{"compound": "the aqueous cleavage of the Si-N bond of Si(NH2)2-NH in the ring Si(NH2)2NH(SiH2NH)2 (a cluster model of silicon nitride) by water", "system": "3 further explicit waters, in pure water, associative path", "method": "LC-ωPBE-D3(BJ)/SMD//B3LYP-D4", "remark": "this method missed its lab check; in ωB97M-V/SMD it lies below a neighboring minimum, so is no barrier from that side", "ΔG(isolated reactants → TS3) at 25 °C with Si-N bond breaking and H transfer in TS3 [kJ/mol]": 21.6}
{"compound": "monoclinic gallia", "system": "substitutional Ag impurity at the Ga site, on the Ga site with 6 O neighbours at a mean 2.00 Å, net spin 1 μB at charge +1 and 2 μB at charge 0", "method": "HSE06 + one-dimensional multiphonon theory", "remark": "other routes probably dominate; depends on where the coupling is taken; such values missed their lab check badly, and real capture can be far faster", "electron capture cross-section σn at room temperature via direct multiphonon emission, defect charge q = +1 before capture [cm²]": 5.5e-23, "electron capture cross-section σn at 150 K via direct multiphonon emission, defect charge q = +1 before capture [cm²]": 7.2e-24, "electron capture cross-section σn at 450 K via direct multiphonon emission, defect charge q = +1 before capture [cm²]": 7.2e-22, "Cn (300 K, direct multiphonon capture, defect charge q = +1 before capture) [cm³/s]": 1.2e-15, "local Arrhenius activation energy of the electron-capture cross-section σn at about 300 K, trap charge +1 before capture [eV]": 0.14}
{"compound": "amorphous In-Ga-Zn oxide (In:Ga:Zn = 2:1:2)", "system": "In atom (neighbours O at 2.07, 2.15, 2.21, 2.23, 2.23 and 2.25 Å; nearest metal Zn at 3.02 Å; 4.19 Å from the defect) at interstitial H (charge 0; as H on metal; nearest metals Zn at 1.7 Å, Zn at 2.8 Å, Ga at 2.9 Å, In at 3.2 Å and In at 3.3 Å)", "method": "DFT (r2SCAN)", "remark": "a learned potential made the glass; the structure isn't a minimum in HSE06; this form is never the stable one in HSE06", "s-orbital spin population in the atom's PAW sphere [electrons]": -0.001, "p-electron spin moment of the atom within its PAW sphere [electrons]": 0.001, "d-orbital spin population in the atom's PAW sphere [electrons]": 0.001}
{"compound": "dissociative electron attachment to gas-phase Nb(SH)5 producing Nb(SH)4⁻ and SH", "method": "r2SCAN-D4//ωB97X-D3(BJ)", "remark": "not checked against measurements; a ground state's spin is unsure", "reaction threshold energy from thermochemistry at 0 K [eV]": 0.33}
{"compound": "rutile germanium oxide", "system": "substitutional As impurity at the Ge site complexed with a vacant O site, in its lowest form at each charge", "method": "hybrid DFT (HSE06)", "remark": "the pair may not be bound; not checked against measurements", "lowest principal value of the elastic dipole tensor for q = +3, EF = E_VBM (positive = expansive) [eV]": 3.2, "intermediate principal double-force moment of the defect (elastic dipole, positive = expansive), charge +3, Fermi level at the top of the valence band [eV]": 6.3, "highest elastic dipole principal value for the defect with charge +3, Fermi level at the top of the valence band (expansion positive) [eV]": 13.8}
{"compound": "F-covered Ge(100) at 15.6 F atoms/nm², starting from the clean p(2×2) buckled-dimer surface", "system": "reaction HF(g) → F(surface) + 1/2 H2(g), 1.28 nm² cell", "method": "r2SCAN+rVV10", "remark": "this method missed its lab check on metals; a rebuilt layer, which a real surface needn't reach", "ΔEr averaged over coverage from 0 to this value [eV]": -0.72}
{"compound": "cleavage of the Si–H bond in SiH(SiH3)2-H (Si cluster model) by aqueous HF2⁻", "system": "4 further explicit waters, etchant at 1 mol/L, associative path", "method": "ωB97M-V/SMD//B3LYP-D4", "remark": "this method missed its lab check", "ΔEel(separated reactants → reactant complex) [kJ/mol]": -20.0, "electronic energy of the Si–F bond-forming first transition state with respect to the separated reactants [kJ/mol]": 20.0, "electronic energy ΔE of the addition intermediate referenced to the free reactants [kJ/mol]": 13.3, "electronic energy change from the separated reactants to the second transition state, in which the Si–H bond is cleaved and H is transferred [kJ/mol]": 27.2, "E_elec(PC) rel. to isolated reactants [kJ/mol]": -72.8}
{"compound": "cyclic adsorbate cyclo[C(CHCH2)CHCHCHCHCH] on a Mo(110) slab", "method": "r2SCAN+rVV10//rev-vdW-DF2", "remark": "the same calculation in rev-vdW-DF2 missed its lab check on binding energies", "harmonic ΔG_ads at 200 °C, 10 Pa [eV]": -3.05, "harmonic ΔG_ads at 300 °C, 10 Pa [eV]": -2.73, "harmonic ΔG_ads at 400 °C, 10 Pa [eV]": -2.42}
{"compound": "vacant O site near the interface of (001)-oriented monoclinic HfO2 on amorphous SiO2", "system": "3.4 Å into the amorphous SiO2 from interface 1, at a site bonded to 2 Si", "method": "hybrid DFT (HSE06)", "remark": "one site in one model; one charge is only metastable; this method missed its lab check", "defect level (0/-2) above EV of a-SiO2 [eV]": 6.39, "EC − Et (0/-2, a-SiO2) [eV]": 1.08, "(-1/-2) charge transition level above the VBM of monoclinic HfO2 [eV]": 5.75, "(-1/-2) trap depth below the conduction band of monoclinic HfO2 (EC − ET) [eV]": -0.07, "defect level (-1/-2) above EV of a-SiO2 [eV]": 6.30, "EC − Et (-1/-2, a-SiO2) [eV]": 1.17}
{"compound": "quartz (silicon dioxide)", "space_group": "P3221", "system": "substitutional F impurity at the O site complexed with a vacant Si site, charge +1, atom: F with 1 Si at 1.58 Å, part of the defect", "method": "r2SCAN ΔSCF", "remark": "such values missed their lab check, which had only other elements", "core-hole screening contribution to the F 1s binding-energy shift with respect to substitutional F_O with charge +1 [eV]": 0.28}
{"compound": "borophosphosilicate glass (Si28B6P4O75, B:P:Si = 3:2:14)", "system": "reaction Si-O + H2 → Si-H + H-O of one molecule with one Si-O bond, at one 1.62 Å bond picked for a low product, with the attacked Si bonded to 4 O, and the leaving O to 1 B and 1 Si at an angle of 121° to the bond", "method": "r2SCAN+rVV10", "remark": "not checked against measurements; the glass is a bond-switching model; other bonds change too; includes a lasting rearrangement of the glass", "energy of the pre-reaction complex relative to the gas-phase molecule and the bare glass [eV]": 0.07}
{"compound": "a-Ga-Zn-O (cation ratio Ga:Zn = 1:5)", "system": "O atom (bonded to 1 Ga and 3 Zn; 2.80 Å from the defect) at an O vacancy (charge +2; the missing O was bonded to 4 Zn; nearest metals Zn at 2.3 Å, Zn at 2.7 Å, Zn at 2.8 Å, Zn at 3.4 Å and Zn at 3.7 Å)", "method": "HSE06 on r2SCAN geometries", "remark": "such values missed their lab check; a learned potential made the glass", "¹⁷O QCC (C_Q) [MHz]": 2.81}
{"compound": "gas-phase reaction CH2(SiH3)2⁺ → SiH3CHSiH3⁺ (rearranged) + H", "system": "parent molecule: 1,3-disilapropane", "method": "ωB97M-V//ωB97X-D3(BJ)", "remark": "not checked against measurements", "fragmentation energy at 0 K [eV]": 0.51}
{"compound": "titanium disilicide (TiSi2)", "space_group": "Fddd", "system": "substitutional Mg impurity at the Ti site, rich limits set by the pure elements or spontaneous vacancies, ignoring other compounds", "method": "optB86b-vdW on r2SCAN geometries", "remark": "not checked against measurements", "heat of solution of bulk magnesium at the Ti-rich limit [eV]": 2.91, "heat of solution of bulk magnesium at the Si-rich limit [eV]": 1.26}
{"compound": "gas-phase dissociation TaCl5(py) → TaCl4(py) + Cl", "system": "py: pyridine", "method": "r2SCAN-D4//ωB97X-D3(BJ)", "remark": "not checked against measurements", "bond dissociation energy at 0 K [eV]": 3.91}
{"compound": "amorphous multicomponent oxide with In, Ga and Zn cations in a mole ratio of 5:1:6", "system": "O atom (neighbours Zn at 1.92 Å (which has 4 O), In at 2.15 Å (5 O), In at 2.25 Å (6 O), In at 2.33 Å (6 O)), defect-free, quenched sample 4", "method": "DFT (r2SCAN)", "remark": "not checked against measurements; a learned potential made the glass", "O 1s binding energy shift without final-state effects, relative to the O average in the defect-free film [eV]": 0.19}
{"compound": "AgMo6Te6", "space_group": "C2/m", "system": "r2SCAN structure, axes b < c < a", "method": "hybrid DFT (HSE06)", "remark": "without dispersion, so weakly bound layers or chains may lie too far apart", "ρλ product (constant mean free path, from the direction-averaged conductivity) [×10⁻¹⁶ Ω m²]": 75.1}
{"compound": "a-In-Zn-O (cation ratio In:Zn = 2:1)", "system": "O atom (bonded to 4 In; 3.16 Å from the defect) at an O vacancy holding one H (charge +1; as H on metal; the missing O was bonded to 3 In; nearest metals In at 2.0 Å, In at 2.1 Å, In at 2.8 Å, In at 3.3 Å and In at 3.7 Å)", "method": "HSE06 on r2SCAN geometries", "remark": "such values missed their lab check; a learned potential made the glass", "¹⁷O QCC (C_Q) [MHz]": -2.30}
{"compound": "interstitial O in amorphous In-Zn oxide (In:Zn = 5:1)", "system": "at a site where it rests at charge 0 as a peroxide ion, with O bonded to In at 2.11 Å, In at 2.17 Å, and O bonded to In at 2.12 Å, In at 2.16 Å", "method": "hybrid DFT (HSE06)", "remark": "a learned potential made the glass; not checked against measurements, and a related check on crystals missed; one site in one model; includes a lasting rearrangement of the glass", "(0/2-) charge transition level above the VBM [eV]": 1.59}
{"compound": "anion dissociation (IrOI2⁻ → IrI2⁻ + O, gas phase)", "method": "ωB97M-V//ωB97X-D3(BJ)", "remark": "not checked against measurements; unsure, as CCSD(T) disagrees; includes a large, rough spin-orbit shift", "fragmentation energy at 0 K [eV]": 3.78}
{"compound": "a free-standing (011) film of 8 cation layers cut from monoclinic (P21/c) Hf0.5Zr0.5O2", "system": "Hf and Zr in alternate planes, with 1 H2O taken up on each face per 38 Å² cell", "method": "PBEsol on r2SCAN+rVV10 geometries", "remark": "not checked against measurements; sensitive to the arrangement of H", "absolute difference in E_vac between the top and bottom surfaces [eV]": 0.00}
{"compound": "NO/Ni(111)", "system": "0.85 nm² cell", "method": "optB88-vdW//rev-vdW-DF2", "remark": "not checked against measurements; lies above a mixture of thinner and denser layers in rev-vdW-DF2", "average chemisorption or physisorption energy per adsorbate at 10.6 per nm², negative if bound [eV]": -2.39}
{"compound": "crystalline TiO2", "space_group": "I41/amd", "system": "etch reaction TiO2(s) + 4 HCOOH(g) → Ti(HCOO)4(g) + 2 H2O(g)", "method": "r2SCAN+rVV10", "energy of the overall reaction per atom removed [eV]": 0.75}
{"compound": "rhombohedral bismuth(III) telluride", "space_group": "R-3m", "system": "substitutional B impurity at the Te site, on the 6c site with 3 Bi + 2 Te neighbours at a mean 3.36 Å", "method": "DD-RSH-CAM", "remark": "spin-orbit coupling matters here, and is left out; a charge may not be stable; this method missed its lab check", "(3+/-) charge transition level above the VBM [eV]": 0.26, "(3+/-) charge transition level below the CBM [eV]": 0.43, "(-/2-) charge transition level above the VBM [eV]": 0.70, "(-/2-) charge transition level below the CBM [eV]": 0.00}